First-principles data

Compound; Space group; System; Functional; Remark; Result
S outdiffusion at Mo(321) (stepped surface); -; sulfur at 1.8 atoms/nm², subsurface-to-surface, from the lowest-energy site 2.15–4.3 Å deep to the lowest-energy surface site; RPBE on rescaled rev-vdW-DF2 geometries; "not checked against measurements; metastable, as a structure with a displaced host atom lies over 1 eV lower; the saddle leads to a state with a displaced host atom; not the effective barrier, as the route passes a lower minimum that would trap the atom"; transition-state energy relative to the initial state, excluding zero-point energy 0.30 eV
tin dioxide (110) surface; P4_2/mnm, No. 136; tetragonal rutile structure, 16.8 Å slab cleaved where the atomic layers lie 0.75 Å apart, both surfaces ending in O, optimized (1×1) geometry, Sn site 1.45 Å inward from the outermost surface atom; r²SCAN; -; "vertical shift from the bulk lattice site (positive towards the vacuum) -0.09 angstrom; in-plane displacement from the bulk position 0.00 angstrom; Bader charge 2.50 e; d_min(Sn-O) 1.99 angstrom"
iridium monosilicide; Pnma, No. 62; point defect F_i, F on the Si site with the host atom pushed off it, p(F2) = 1 bar, assuming no compound formation; r2SCAN+rVV10 on rescaled r2SCAN geometries; not checked against measurements; "common logarithm of the equilibrium F-to-host atom ratio in solid solution at 100 °C -11.0; common logarithm of the equilibrium F-to-host atom ratio in solid solution at 400 °C -8.0; common logarithm of the equilibrium F-to-host atom ratio in solid solution at 800 °C -6.6"
monoclinic ZrO2; P21/c; Cl on O's site next to N on O's site, charge +3, spin 1/2, on the O site with 3 Zr at a mean 2.09 Å and the O site with 3 Zr at a mean 2.09 Å, about C1 symmetry, nucleus: O with 3 Zr at 2.07 to 2.14 Å, 2.7 Å from the atom with the most spin; r2SCAN on HSE06 geometries; -; "¹⁷O quadrupole coupling constant -0.87 MHz; Voronoi spin population of the atom 0.032 electrons"